Calculated properties

HSE06 with spin–orbit coupling run on Al2SbAs in I-42d, tetragonal, negative charge carriers (e⁻) finished: peak τ-scaled power factor σS²/τ at 900 K under the constraint abs(S) ≥ 100 μV K⁻¹ = 57 ×10¹⁰ W/(m K² s)
r²SCAN run on FeCo3 in P4/mmm finished: coefficient of thermal expansion (CTE) in the a direction at 300 K = 8.9 ppm/K, thermal expansion coefficient along the b axis at 300 K = 8.9 ppm/K, linear thermal expansion coefficient along the c axis at 300 K = 6.8 ppm/K